{"compound": "AlBN2", "space_group": "Pm", "system": "neutral point defect N_i, 32 atoms/cell", "method": "HSE06@PBE", "computed maximum gap around the Fermi energy [eV]": 1.589, "computed energy gap between occupied and unoccupied states [eV]": 1.406, "M_tot per cell [Bohr magnetons]": 1, "highest spin magnetic moment among all atomic sites [Bohr magnetons]": 0.183}
{"compound": "HfTa2C3", "space_group": "P-3m1", "system": "(10-10) surface, 11.0 Å film", "method": "GGA-PBEsol", "E_surf [J/m^2]": 4.1}
{"compound": "Fe2CoPt2MnNi2", "space_group": "C2/m", "method": "GGA-PBE", "average distance from Ni to its 12 nearest neighbors [Å]": 2.628, "average distance from Mn to its 12 nearest neighbors [Å]": 2.628}
{"compound": "Nb2W3Mo2", "space_group": "Fmm2", "system": "point defect Ta_Mo (site 1 of 2), 12.5% Ta-doped", "method": "DFT-LDA", "near-Fermi-level density of states (DOS, window half-width ≈ 0.4 eV) [states/eV per atom]": 0.590}